Computed values

compound & symmetry & system & functional & lowest zone-centre optic mode frequency (negative when imaginary) [1/cm] \\
\hline
orthorhombic TiWCoCu & Pmmm & - & HISS & 122.2 \\
hexagonal CsKPdGe2 & P-6m2 & +1% biaxial strain in the (10-10) plane & PBEsol & 21.62 \\